First-principles data

iridium rhodium silicide (Ir$_{5}$RhSi$_{4}$) (space group C2/m, #12), ε$_{biax}$ = +1.2% in the (001) plane
functional: PET-OMat-S (machine-learned potential)
volume per atom: 15 Å^3/atom

Zr2Co3Al (space group R-3m)
functional: r²SCAN
volume per atom: 14 Å^3/atom

Hf2O (space group P-3m1), on the lattice of Ti2O
functional: r²SCAN
mean nearest-neighbour distance: 2.143 Å
⟨d$_{NN}$⟩ (Hf site, 3-fold coordination): 2.143 Å

intermetallic TiFe$_{3}$Al$_{2}$ (space group P4/mmm, #123)
functional: GGA-PBEsol
volume per atom: 12 Å^3/atom

WAg2Cu (space group P4/mmm)
functional: LDA
volume per atom: 14 Å^3/atom

rutile tin dioxide, pressure: 5 GPa
functional: GLLB-SC
hole effective mass (harmonic mean over directions): 1.872 m_0

hafnium vanadium nitride (HfV$_{2}$N$_{3}$) (space group P$\bar{6}$m2, #187)
functional: HSE12s
computed VBM–CBM gap: 0.0 eV

GeBi$_{4}$Te$_{7}$ (space group P$\bar{3}$m1, #164), ε$_{biax}$ = -3% in the (0001) plane
functional: LDA
frequency of the lowest Γ-point optical mode (negative values denote imaginary frequencies): 18.52 cm^-1

lithium strontium silver oxide (LiSr$_{2}$AgO$_{4}$) (space group P4/mmm, #123), under uniaxial strain of -1.5% in the [001] direction
functional: rVV10
frequency of the lowest Γ-point optical mode (negative values denote imaginary frequencies): 104.3 cm^-1

LaPdGe2Si (space group I4mm)
functional: MACE-MPA-0 (machine-learned potential)
Hill-averaged shear modulus G$_{H}$: 38.13 GPa
aggregate Young's modulus Y (VRH): 100.4 GPa
C11: 134.8 GPa
C12: 63.43 GPa
C13: 69.62 GPa
C33: 145.0 GPa

ordered AlAs$_{0.2}$Sb$_{0.8}$ (space group R3m, #160)
functional: PET-OMAD-S (machine-learned potential)
frequency of the lowest Γ-point optical mode (negative values denote imaginary frequencies): 38.49 cm^-1

intermetallic BaNi$_{2}$Ga$_{2}$ (space group C2/m, #12)
functional: optB86b-vdW
volume per atom: 20 Å^3/atom